compound; space group; case; functional; remark; result
B4CuLi6O10; P1; -; DFT-HSE06; doubtful; computed widest band gap in the vicinity of the Fermi level 4.234 eV
Cu3Pd2; C2/m; neutral copper vacancy (VCu) (site 1 of 2), 30-atom simulation cell; DFT-HSE06; -; density of states within about 0.4 eV of the Fermi energy 0.207 states/eV per atom
In3Pd6Sn5; Cm; -; PET-OMAD-S (machine-learned potential); -; B0 98 GPa
IrZn15; P-6m2; silver incorporated on the zinc sublattice (AgZn) (site 1 of 5), substituted fraction x = 1/45; DFT-HSE06; -; substitutional energy -0.1 eV
CuMg3Pt2Y3; P31m; -; DFT-r2SCAN; -; density of states within about 0.4 eV of the Fermi energy 0.695 states/eV per atom
Mg2ScSn3(100) surface; Cmmm; 6.7 Å thick layer; DFT-PBEsol; -; surface energy 0.8 J m⁻²
MgPb3Se2Te2; R3m; neutral Te-on-Pb antisite (site 2 of 3), 32-atom cell, from the pure elements; r2SCAN+rVV10; -; formation energy E_f 2.2 eV
InN6Sc2Y3; C2/m; -; DFT-PBEsol; -; computed band gap Eg 0.6 eV
RuTa11; C2/m; neutral tantalum vacancy (VTa) (site 4 of 5), Ta-rich environment, 24 atoms per supercell; DFT-HSE06; doubtful: it includes the strain energy of another functional's geometry; formation energy E_f 4.1 eV
Al5PRu6(001) surface; Immm; 6.3 Å thick layer; HSE12s; -; computed band gap Eg 0.0 eV
AsAuBi; P2_13; neutral gold on the bismuth site (AuBi), 24-atom supercell, elemental reference states; OFR2; doubtful: it includes the strain energy of another functional's geometry; formation energy E_f 1.0 eV
alpha-GeTe; R3m; Ti substituting for Ge, 1 in 16; WC; doubtful: it includes the strain energy of another functional's geometry; substitutional energy -0.2 eV
BaCuO4; P-1; -; DFT-HSE06; doubtful: it includes the strain energy of another functional's geometry; formation energy per atom -1.0 eV atom⁻¹
CdSn3Te4; Pm-3m; -; MACE-MPA-0 (machine-learned potential); -; B0 38 GPa
NaMoIn2F6; P4/mmm; -; DFT-r2SCAN; -; net magnetic moment μ 0.3 Bohr magnetons per atom
Ge2TaZr2(100) surface; P4/mbm; 10.4 Å thick layer; WC; -; density of states within about 0.2 eV of the Fermi energy 0.859 states/eV per atom